Crystal	Space group	System	Functional	Remark	Result
orthorhombic La₂ScPd₄Sb₃	#21	-	r2SCAN	-	density of states N(E) averaged over approximately EF ± 0.4 eV 0.489 states/eV per atom
monoclinic Ge₂Si₅C	#8	Sn-on-Si substitution (SnSi) (site 4 of 5), 1 out of 30	LDA	-	density of states N(E) averaged over approximately EF ± 0.4 eV 0.082 states/eV per atom
cubic SrCa₃Pt	#221	neutral Sr monovacancy (VSr), simulation box of 40 atoms	r2SCAN	-	density of states N(E) averaged over approximately EF ± 0.4 eV 0.661 states/eV per atom
monoclinic Sc₄Ir₂In	#12	-	r2SCAN	-	density of states N(E) averaged over approximately EF ± 0.4 eV 0.523 states/eV per atom
hexagonal V₅Cr	#194	neutral vanadium monovacancy (v_V) (12-fold site), simulation box of 36 atoms	HSE12s	-	density of states N(E) averaged over approximately EF ± 0.4 eV 0.521 states/eV per atom
monoclinic Si₅C	#10	neutral Si monovacancy (VSi) (site 5 of 5), simulation box of 48 atoms	PBEsol	-	density of states N(E) averaged over approximately EF ± 0.4 eV 0.155 states/eV per atom
Ta4GaTe3SeS4	R3m	-	PBEsol	-	density of states N(E) averaged over approximately EF ± 0.4 eV 0.473 states/eV per atom; highest Γ-point phonon frequency of the simulation cell 393.1 cm-1
NbAl5	C2/c	Zr substituting for Nb, 1 in 6	PBEsol	-	density of states N(E) averaged over approximately EF ± 0.4 eV 0.388 states/eV per atom
Cs2TaBr6	Fm-3m	neutral Ta vacancy, 36-atom cell	r2SCAN	-	density of states N(E) averaged over approximately EF ± 0.4 eV 0.572 states/eV per atom
trigonal BaSrPd₂Zn₂	#164	-	PBEsol	-	density of states N(E) averaged over approximately EF ± 0.4 eV 0.414 states/eV per atom
orthorhombic TaNb₂W₄Mo	#47	neutral W antisite on the Mo site (WMo), simulation box of 32 atoms	PBEsol	-	density of states N(E) averaged over approximately EF ± 0.4 eV 0.518 states/eV per atom
hexagonal Ba₅Al₅Sn	#187	Ga-on-Al substitution (GaAl) (4-fold site), 1 out of 20	r2SCAN	-	density of states N(E) averaged over approximately EF ± 0.4 eV 0.352 states/eV per atom
orthorhombic Ba₂Au₃Cu	#69	neutral Au monovacancy (VAu) (site 1 of 2), simulation box of 36 atoms	vdW-DF3-opt2	-	density of states N(E) averaged over approximately EF ± 0.4 eV 0.409 states/eV per atom
rhombohedral Ni₂Se₃	#167	neutral Se monovacancy (VSe), simulation box of 30 atoms	TASK	-	density of states N(E) averaged over approximately EF ± 0.4 eV 0.588 states/eV per atom
WCr3	Fm-3m	neutral Cr vacancy (next to 8 Cr), 32-atom cell	HSE06	doubtful	density of states N(E) averaged over approximately EF ± 0.4 eV 0.509 states/eV per atom
monoclinic VSn₂NbS₈	#10	Se-on-S substitution (Se_S) (site 2 of 4), 1 out of 16	r2SCAN+D3(BJ)	-	density of states N(E) averaged over approximately EF ± 0.4 eV 0.179 states/eV per atom; spin polarization near the Fermi level 77.68 %; net spin magnetic moment per cell 3.998 Bohr magnetons; largest local magnetic moment (spin contribution) 1.624 Bohr magnetons
trigonal Hf₃Zr₂TaN₆	#156	neutral Ta antisite on the Hf site (TaHf) (site 3 of 3), simulation box of 48 atoms	PBEsol	-	density of states N(E) averaged over approximately EF ± 0.4 eV 0.283 states/eV per atom
tetragonal Mg₁₄InSn	#123	neutral Mg monovacancy (VMg) (site 1 of 5), simulation box of 32 atoms	r2SCAN	doubtful	density of states N(E) averaged over approximately EF ± 0.4 eV 0.363 states/eV per atom
trigonal Hf₅TaC₄N₂	#164	Zr-on-Hf substitution (ZrHf) (site 3 of 3), 1 out of 15	HISS	-	density of states N(E) averaged over approximately EF ± 0.4 eV 0.144 states/eV per atom
α-dititanium trioxide	-	Al-on-Ti substitution (AlTi), 1 out of 16	PBEsol	-	density of states N(E) averaged over approximately EF ± 0.4 eV 0.531 states/eV per atom
Y3PtPd2Sn3	P31m	-	r2SCAN	-	density of states N(E) averaged over approximately EF ± 0.4 eV 0.352 states/eV per atom
C15 TaV₂	#227	Sb-on-vanadium substitution (Sb_V), 1 out of 16	r2SCAN+rVV10+SOC	-	density of states N(E) averaged over approximately EF ± 0.4 eV 0.865 states/eV per atom
Zr6C5	C2/m	N substituting for C (site 1 of 3), 1 in 15	r2SCAN+SOC	-	density of states N(E) averaged over approximately EF ± 0.4 eV 0.265 states/eV per atom
tetragonal LaRhGa₅	#123	-	HSE06	-	density of states N(E) averaged over approximately EF ± 0.4 eV 0.269 states/eV per atom
orthorhombic Sc₅AsSe₄	#71	neutral Se monovacancy (VSe) (site 1 of 2), simulation box of 30 atoms	r2SCAN+D3(BJ)-ATM+SOC	-	density of states N(E) averaged over approximately EF ± 0.4 eV 0.560 states/eV per atom
orthorhombic ZrTa₂N₄	#63	-	OFR2	-	density of states N(E) averaged over approximately EF ± 0.4 eV 0.385 states/eV per atom
rhombohedral PtPdNi₂	#166	-	PBEsol	-	density of states N(E) averaged over approximately EF ± 0.4 eV 1.517 states/eV per atom; spin polarization near the Fermi level -42.94 %; largest local magnetic moment (spin contribution) 0.740 Bohr magnetons
Sc2RhIn8	P4/mmm	-	r2SCAN	-	density of states N(E) averaged over approximately EF ± 0.4 eV 0.355 states/eV per atom
B2 VMn	-	-	LDA (VWN)	-	density of states N(E) averaged over approximately EF ± 0.4 eV 0.540 states/eV per atom
rhombohedral Ta₃WO₆	#146	-	r2SCAN	doubtful: the cells may differ in a second way, such as a distortion that only some of them made, so their differences needn't come from the stated change	density of states N(E) averaged over approximately EF ± 0.4 eV 0.518 states/eV per atom
SrPt6Ga4	P-6m2	-	HISS	-	density of states N(E) averaged over approximately EF ± 0.4 eV 0.281 states/eV per atom
cubic Ba₃Ta₄O₁₂	#229	Nb-on-Ta substitution (NbTa), 1 out of 8	OFR2	-	density of states N(E) averaged over approximately EF ± 0.4 eV 0.177 states/eV per atom